Simulation summary

PET-OMat-S (machine-learned potential) gives barium calcium sulfide (BaCa2S3) (Immm) a G_VRH of 30.54 GPa, a VRH Young's modulus of 75.94 GPa, a ν_H of 0.243, a longitudinal wave velocity of the polycrystalline aggregate of 5.285 km s⁻¹, a polycrystalline shear wave velocity of 3.078 km s⁻¹ and a Debye temperature derived from elastic moduli of 339.1 K.
MACE-MPA-0 (machine-learned potential) predicts that LuSb2O4Cl (P4/mmm) has a G_VRH of 46.36 GPa, a VRH Young's modulus of 117.6 GPa, an elastic stiffness constant C11 of 187.6 GPa, an elastic stiffness constant C12 of 101.2 GPa, an elastic stiffness constant C13 of 34.78 GPa and an elastic stiffness constant C33 of 105.1 GPa.